MnNa2Sb2Zn (space group P-4m2), neutral vacancy on the Zn sublattice (V_Zn), 24-atom supercell, referenced to the pure elements by GGA-PBE => energy of formation 1.29 eV